Within DFT (LDA), bilayer α-In₂Se₃ (tetrahedral sides facing each other) sliding from AcBbA BcCaB to AcBbA CaAbC stacking (site letters run upward through the stack, cations lowercase and anions uppercase) (remark: not checked against measurements; a layer's own planes slip at some shifts, so it may keep its form only by symmetry; a change to the β form may be easier than sliding) is found to have a sliding energy barrier of 21.50 meV per unit cell and an area-normalized sliding barrier of 1.566 meV/Å^2.